| compound | symmetry | system | theory | remark | result |
|---|---|---|---|---|---|
| Zr4Al2CN | P-3m1, #164 | - | r²SCAN | - | density of states within about 0.4 eV of the Fermi level 0.351 states/eV per atom |
| HfTiGe2Si2 | F222 | Sn substituting for Si, 8.33% Sn | r²SCAN | - | density of states within about 0.4 eV of the Fermi level 0.338 states/eV per atom |
| FeB-type ZrSi | - | point defect Si_i (q = 0), supercell size: 32 atoms | r²SCAN | - | density of states within about 0.4 eV of the Fermi level 0.331 states/eV per atom |
| LaRu3GeSi | P-6c2, #188 | point defect As_Ge, x_As = 25% | DFT-LDA | doubtful: the cell's symmetry or starting geometry may have kept it from a lower structure | density of states within about 0.4 eV of the Fermi level 0.847 states/eV per atom |
| Sr5Ca3 | I4/mmm | Ba substituting for Ca (next to 2 Ca and 10 Sr), 1 in 12 | GGA-PBE | - | density of states within about 0.4 eV of the Fermi level 1.292 states/eV per atom |
| Ba2Pd7Hg3O14 | C2/m, #12 | point defect Hg_i (q = 0), supercell size: 26 atoms | GGA-PBE | - | density of states within about 0.4 eV of the Fermi level 0.303 states/eV per atom |
| PtCuAl3 | P3m1, #156 | +2% biaxial strain in the (0001) plane | GGA-PBE | - | density of states within about 0.4 eV of the Fermi level 0.244 states/eV per atom |
| NbWS4 | Pmmn | - | GGA-PBE | doubtful | density of states within about 0.4 eV of the Fermi level 0.425 states/eV per atom |
| LiNiP2O7 | C2, #5 | point defect V_O (q = 0) (site 2 of 4), supercell size: 33 atoms | GGA-PBEsol | - | density of states within about 0.4 eV of the Fermi level 0.379 states/eV per atom; spin polarisation near the Fermi level -49.59 %; net spin moment of the cell 4.68 μB; largest spin moment on one atom 1.666 μB |
| TaNbVN3 | Amm2, #38 | point defect C_N (next to 2 Ta and 4 V), x_C = 6.67% | GGA-PBE | doubtful | density of states within about 0.4 eV of the Fermi level 0.223 states/eV per atom |
| Au3CuSn4 | P2/m, #10 | - | GGA-PBEsol | - | density of states within about 0.4 eV of the Fermi level 0.347 states/eV per atom; shear modulus (Hill average) 24.78 GPa; Young's modulus (Hill average) 68.07 GPa; Poisson's ratio (Hill average) 0.373 |
| NbWMo2S8 | Pmm2, #25 | point defect Li_i (q = 0), supercell size: 24 atoms | r2SCAN+D3(BJ) | doubtful: the cells may differ in a second way, such as a distortion that only some of them made, so their differences needn't come from the stated change | density of states within about 0.4 eV of the Fermi level 0.163 states/eV per atom |